{"formula": "tetragonal ScNi₂Si₃", "sg": "#139", "case": "uniaxial [100] strain of +1%", "xc": "DFT (PBEsol)", "near-Fermi-level density of states (DOS, window half-width ≈ 0.4 eV) [states/eV per atom]": 0.481, "strain energy E_s [meV atom⁻¹]": 0.776, "uniaxial stress σ (positive in tension) [GPa]": 1.783}
{"formula": "orthorhombic TaW₃Se₈", "sg": "#25", "case": "-1.6% (010) biaxial strain", "xc": "GFN1-xTB (tight binding)", "remark": "doubtful: the average over energy may be far from the value at the Fermi level itself, and can even change the other way", "near-Fermi-level density of states (DOS, window half-width ≈ 0.4 eV) [states/eV per atom]": 0.450}
{"formula": "TaNb2MoC4", "sg": "P1", "case": "Cm order", "xc": "DFT (r2SCAN)", "remark": "doubtful: the cells may differ in a second way, such as a distortion that only some of them made, so their differences needn't come from the stated change", "near-Fermi-level density of states (DOS, window half-width ≈ 0.4 eV) [states/eV per atom]": 0.292, "configurational energy (C2/m ordering taken as zero) [meV atom⁻¹]": -2.828}
{"formula": "trigonal Hf₃FeCo₂", "sg": "#164", "xc": "DFT (r2SCAN)", "near-Fermi-level density of states (DOS, window half-width ≈ 0.4 eV) [states/eV per atom]": 0.431, "spin polarization ratio near the Fermi energy [%]": 56.94, "maximum site-projected spin moment [μ_B]": 1.301}
{"formula": "Sr2CuNiO3Se", "sg": "P4/nmm", "xc": "PBEsol+SOC", "near-Fermi-level density of states (DOS, window half-width ≈ 0.4 eV) [states/eV per atom]": 0.442, "maximum site-projected spin moment [μ_B]": 0.805, "maximum absolute site-resolved orbital moment m_orb [μ_B]": 0.052}
{"formula": "monoclinic V₄Pd₄AgAu₃", "sg": "#5", "case": "+1% biaxial strain parallel to (001), zero out-of-plane strain", "xc": "DFT (r2SCAN)", "near-Fermi-level density of states (DOS, window half-width ≈ 0.4 eV) [states/eV per atom]": 0.861, "spin polarization ratio near the Fermi energy [%]": 41.75, "maximum site-projected spin moment [μ_B]": 1.840}
{"formula": "tetragonal Mn₃CoFe₆Ni₆", "sg": "#107", "xc": "DFT (PBEsol)", "near-Fermi-level density of states (DOS, window half-width ≈ 0.4 eV) [states/eV per atom]": 1.249, "spin polarization ratio near the Fermi energy [%]": 8.41, "maximum site-projected spin moment [μ_B]": 2.929}
{"formula": "Ni5Al6", "sg": "Immm", "case": "+2% biaxial strain in the (001) plane", "xc": "MVS", "near-Fermi-level density of states (DOS, window half-width ≈ 0.4 eV) [states/eV per atom]": 0.395}
{"formula": "tetragonal TiRhCoIn", "sg": "#119", "xc": "HISS", "near-Fermi-level density of states (DOS, window half-width ≈ 0.4 eV) [states/eV per atom]": 0.262, "maximum site-projected spin moment [μ_B]": 1.784}
{"formula": "hexagonal ScV₂B₆", "sg": "#191", "xc": "r2SCAN+rVV10", "near-Fermi-level density of states (DOS, window half-width ≈ 0.4 eV) [states/eV per atom]": 0.287}
{"formula": "VTeS", "sg": "P2/m", "case": "spins alternating (010) planes", "xc": "r2SCAN+D3(BJ)", "near-Fermi-level density of states (DOS, window half-width ≈ 0.4 eV) [states/eV per atom]": 0.585, "spin polarization ratio near the Fermi energy [%]": 3.25, "maximum site-projected spin moment [μ_B]": 1.252, "relative energy vs. FM start [meV per V atom]": 8.29}
{"formula": "orthorhombic lanthanum cuprate", "case": "+2.25% shear deformation between [001] and [100]", "xc": "AM05", "near-Fermi-level density of states (DOS, window half-width ≈ 0.4 eV) [states/eV per atom]": 0.167}
{"formula": "monoclinic CuGeO₃ (copper germanate)", "sg": "#14", "case": "+1.5% (001) biaxial strain", "xc": "DFT (PBEsol)", "near-Fermi-level density of states (DOS, window half-width ≈ 0.4 eV) [states/eV per atom]": 0.467, "strain energy E_s [meV atom⁻¹]": 2.707, "average in-plane stress (tensile positive) [GPa]": 3.091}
{"formula": "TaWMo2Se8", "sg": "P-6m2", "case": "-1.5% biaxial strain in the (0001) plane", "xc": "r2SCAN+rVV10", "near-Fermi-level density of states (DOS, window half-width ≈ 0.4 eV) [states/eV per atom]": 0.208, "strain energy E_s [meV atom⁻¹]": 7.094, "average in-plane stress (tensile positive) [GPa]": -3.581}
{"formula": "Ta4FeP", "sg": "P4/mcc", "case": "+2.4% biaxial strain in the (001) plane, other dimensions held", "xc": "SCAN", "near-Fermi-level density of states (DOS, window half-width ≈ 0.4 eV) [states/eV per atom]": 0.780}
{"formula": "trigonal Pt₆FeIr", "sg": "#164", "case": "using the Rh₆FeIr cell parameters", "xc": "BEEF-vdW", "near-Fermi-level density of states (DOS, window half-width ≈ 0.4 eV) [states/eV per atom]": 1.236, "spin polarization ratio near the Fermi energy [%]": -12.47, "maximum site-projected spin moment [μ_B]": 3.119}